With r2SCAN, we obtain for tetragonal intermetallic NbNiPt5 (P4/mmm, #123) (remark: metallic, and in good metals electrons carry most of the heat) a Pugh ratio (K/G) of 2.41, a vl of 4.57 km/s, a shear wave velocity of 2.36 km/s, a Debye velocity of 2.65 km/s, a ΘD of 316 K and a κL,min of 0.83 W m-1 K-1.
With r²SCAN+rVV10, we obtain for C15H12O2 (P21) a Pugh ratio (K/G) of 2.35, a vl of 3.69 km/s, a shear wave velocity of 1.92 km/s, a Debye velocity of 2.15 km/s, a ΘD of 307 K and a κL,min of 0.96 W m-1 K-1.
With r²SCAN+rVV10, we obtain for monoclinic TaSbS4 (P2/m, #10) (remark: metallic, and in good metals electrons carry most of the heat) a Pugh ratio (K/G) of 1.59, a vl of 3.50 km/s, a shear wave velocity of 2.04 km/s, a Debye velocity of 2.27 km/s, a ΘD of 237 K and a κL,min of 0.52 W m-1 K-1.
With r2SCAN, we obtain for orthorhombic intermetallic NbFeIr (Imma, #74) (remark: metallic, and in good metals electrons carry most of the heat) a Pugh ratio (K/G) of 2.12, a vl of 5.52 km/s, a shear wave velocity of 2.97 km/s, a Debye velocity of 3.32 km/s, a ΘD of 402 K and a κL,min of 1.1 W m-1 K-1.
Calculations on rhombohedral GdCoH6 (gadolinium cobalt hydride) (R-3m, #166) with r2SCAN yield a Pugh ratio (K/G) of 1.52, a vl of 5.09 km/s, a shear wave velocity of 3.01 km/s, a Debye velocity of 3.33 km/s, a ΘD of 507 K and a κL,min of 1.6 W m-1 K-1.
Calculations on BaCuFeF7 (Cc) with r²SCAN+U yield a Pugh ratio (K/G) of 2.34, a vl of 4.58 km/s, a shear wave velocity of 2.39 km/s, a Debye velocity of 2.68 km/s, a ΘD of 337 K and a κL,min of 0.93 W m-1 K-1.
Calculations on HfSnS2 (R-3m) with r2SCAN (remark: metallic, and in good metals electrons carry most of the heat) yield a Pugh ratio (K/G) of 2.61, a vl of 3.62 km/s, a shear wave velocity of 1.82 km/s, a Debye velocity of 2.05 km/s, a ΘD of 212 K and a κL,min of 0.49 W m-1 K-1.
Calculations on magnesiochromite (Cr2MgO4) with r²SCAN+U yield a Pugh ratio (K/G) of 2.44, a vl of 8.11 km/s, a shear wave velocity of 4.18 km/s, a Debye velocity of 4.68 km/s, a ΘD of 639 K and a κL,min of 1.9 W m-1 K-1.